DFT results

When CuRe<sub>2</sub>Co<sub>3</sub>Si<sub>3</sub> (Amm2) is calculated with SCAN+rVV10 (remark: doubtful: it includes the strain energy of another functional's geometry), the energy of mixing from ReCoSi and CuCoSi in the P-62m structure is 93.85 meV/atom.